Simulation summary

amorphous InGaZnO4 of low density (4.75 g/cm³), O atom (neighbours Zn at 1.85 Å (which has 3 O), Zn at 1.93 Å (4 O), In at 2.04 Å (4 O); 2.91 Å from the defect) at an O vacancy (charge 0; the missing O was bonded to 1 In and 1 Ga; nearest metals In at 1.6 Å, Ga at 1.6 Å, In at 3.2 Å, Zn at 3.6 Å and Ga at 3.8 Å); LAK with a full core hole on r2SCAN geometries (remark: such values missed their lab check; a learned potential made the glass); shift of the onset of the O K-edge absorption (relative to the same atom without the defect): 0.06 eV; shift of the centroid of the O K-edge absorption (relative to the same atom without the defect): -0.11 eV